Relaxed structures from a DFT study of F on O's site next to Ge on Ga's site in Ga2O3 (C2/m); on the O site with 3 Ga at 1.84 to 1.94 Å and the Ga site with 4 O at 1.84 to 1.87 Å

They can include metastable forms, forms that only their symmetry keeps from distorting, and reference structures, such as a clean host or a free molecule. Many lattices were held, and may come from another functional. Learned potentials proposed many of the starting structures, and made any amorphous part.

A supercell with the defect (1 F, 67 Ga, 1 Ge and 101 O atoms), relaxed in r2SCAN:
170
Lattice="-3.3507 -4.5598 -11.2842 -1.3888 -12.1593 5.641 -10.8679 6.0797 -5.6454" pbc="T T T"
Ga -13.511 1.526 -15.28
O -13.027 -4.569 -13.499
O -13.059 -1.522 -13.496
O -13.06 1.521 -13.501
Ga -10.163 -2.979 -12.952
Ga -10.188 0.121 -12.965
O -9.182 -4.516 -12.655
O -9.204 -1.429 -12.66
Ga -13.402 -6.083 -12.345
Ga -13.375 -3.052 -12.336
Ga -13.389 0.004 -12.334
O -11.508 -6.088 -11.66
O -5.395 -4.546 -11.643
O -11.5 -3.036 -11.646
O -11.512 0.003 -11.648
O -13.589 -7.601 -10.958
O -7.44 -6.076 -10.914
O -13.557 -4.566 -10.94
O -7.45 -3.018 -10.925
O -13.56 -1.526 -10.934
Ga -11.696 -10.677 -10.293
Ga -11.711 -7.616 -10.289
Ga -5.551 -6.072 -10.237
Ga -11.671 -4.566 -10.249
Ga -5.554 -3.026 -10.246
Ga -11.676 -1.531 -10.242
Ga -11.689 1.504 -10.246
O -3.643 -6.077 -9.923
O -9.765 -4.573 -9.914
O -9.771 -1.529 -9.91
O -9.769 1.519 -9.939
O -9.815 -7.6 -9.803
Ga -8.784 -9.117 -9.622
Ga -8.769 -6.083 -9.603
Ga -8.777 -3.049 -9.609
Ga -8.789 -0.003 -9.614
O -12.181 -9.206 -9.171
O -12.048 -12.158 -9.097
O -5.888 -7.601 -9.07
O -12.054 -6.095 -9.131
O -5.897 -4.546 -9.091
O -12.032 -3.055 -9.085
O -5.919 -1.502 -9.094
O -12.033 -0.012 -9.082
O -12.047 3.028 -9.083
O -8.281 -9.091 -7.851
O -8.161 -6.042 -7.861
O -8.382 -12.086 -7.835
O -8.324 -3.06 -7.832
O -8.316 -0.011 -7.844
Ge -11.759 -8.855 -7.415
Ga -5.443 -13.679 -7.308
Ga -5.444 -10.645 -7.302
Ga -5.328 -7.602 -7.325
Ga -11.644 -6.254 -7.345
Ga -5.457 -4.556 -7.312
Ga -11.548 -3.12 -7.308
Ga -5.455 -1.509 -7.317
Ga -11.566 -0.037 -7.305
Ga -11.573 3.017 -7.31
O -10.696 -10.404 -7.088
O -10.599 -4.677 -7.055
O -4.444 -12.162 -7.02
O -4.408 -9.149 -7.016
O -4.421 -6.052 -7.017
O -4.465 -3.03 -7.023
O -10.581 -1.565 -7.016
O -10.578 1.496 -7.022
O -10.587 4.545 -7.035
Ga -8.688 -13.634 -6.686
Ga -8.722 -10.57 -6.67
Ga -8.341 -7.567 -6.713
Ga -8.68 -4.579 -6.659
Ga -2.585 -3.057 -6.672
Ga -8.674 -1.531 -6.682
Ga -8.669 1.516 -6.697
F -10.144 -7.229 -6.631
O -6.792 -13.652 -6.012
O -6.775 -10.629 -5.997
O -12.971 -9.2 -6.001
O -6.627 -7.603 -5.966
O -12.919 -6.096 -5.978
O -6.745 -4.525 -5.979
O -6.779 -1.508 -6.002
O -6.779 1.525 -6.002
O -8.858 -12.112 -5.296
O -8.778 -9.098 -5.281
O -2.724 -4.578 -5.28
O -8.833 -3.036 -5.283
O -2.714 -1.523 -5.277
O -8.833 0 -5.287
O -8.833 3.036 -5.303
O -8.697 -5.993 -5.203
Ga -6.94 -12.141 -4.614
Ga -6.9 -9.131 -4.565
Ga -13.093 -7.603 -4.58
Ga -6.927 -3.021 -4.606
Ga -6.943 0.013 -4.598
Ga -6.947 3.04 -4.602
Ga -6.889 -6.029 -4.525
O -5.034 -15.194 -4.286
O -5.029 -12.156 -4.273
O -5 -9.129 -4.252
O -11.17 -7.604 -4.293
O -11.155 -4.572 -4.29
O -5.02 -3.019 -4.256
O -11.165 -1.52 -4.273
O -5.034 0.022 -4.267
O -11.16 1.52 -4.276
O -5.002 -6.075 -4.241
Ga -4.037 -13.679 -3.983
Ga -4.008 -10.653 -3.976
Ga -10.158 -9.119 -4.012
Ga -4.011 -7.602 -3.97
Ga -10.139 -6.089 -4.023
Ga -4.031 -4.54 -3.96
Ga -10.173 -3.045 -3.988
Ga -4.041 -1.496 -3.966
Ga -10.167 -0.001 -3.982
Ga -10.162 3.043 -3.993
O -7.288 -10.642 -3.426
O -7.256 -7.597 -3.431
O -7.237 -4.507 -3.399
O -7.279 -1.505 -3.44
O -7.297 1.534 -3.438
O -3.586 -13.693 -2.2
O -3.555 -10.656 -2.197
O -9.708 -9.128 -2.227
O -3.559 -7.599 -2.192
O -9.7 -6.09 -2.235
O -3.57 -4.544 -2.184
O -9.703 -3.046 -2.218
O -3.572 -1.493 -2.192
O -3.589 1.563 -2.196
Ga -6.821 -10.636 -1.652
Ga -6.806 -7.595 -1.657
Ga -6.813 -1.486 -1.668
Ga -6.793 -4.53 -1.633
O -5.836 -12.161 -1.366
O -5.819 -9.12 -1.366
O -5.822 -6.07 -1.354
O -11.972 -4.564 -1.388
O -5.824 -3.002 -1.305
Ga -10.068 -7.606 -1.078
Ga -10.064 -4.573 -1.079
Ga -3.935 -12.168 -1.035
Ga -3.911 -9.128 -1.044
Ga -3.915 -6.077 -1.038
Ga -3.913 -3.018 -1.033
Ga -3.928 0.031 -1.039
O -2.027 -9.132 -0.357
O -8.164 -7.605 -0.377
O -2.035 -6.08 -0.353
O -8.165 -4.557 -0.373
O -2.034 -3.038 -0.351
O -10.246 -6.106 0.301
O -4.093 -10.635 0.358
O -4.089 -7.597 0.364
O -4.092 -4.55 0.371
Ga -2.197 -10.646 1.04
Ga -2.201 -7.603 1.045
Ga -2.201 -4.562 1.049
O -6.425 -9.103 1.366
O -6.438 -6.064 1.364
Ga -5.424 -10.618 1.665
Ga -5.435 -7.58 1.657
O -2.577 -12.158 2.21
O -2.565 -9.121 2.202
O -2.558 -6.08 2.206
Ga -2.097 -12.168 3.979
